DFT results

| compound | system | functional | remark | isotropic La-139 hyperfine coupling of the atom with the most spin (charge state +1) [MHz] |
|---|---|---|---|---|
| O vacancy decorated with 2 H atoms near the amorphous La2O3/amorphous SiO2 interface | 1.8 Å into the amorphous La2O3 from interface 1 | DFT-HSE06 | one site in one model; this method missed its lab check | 235.5 |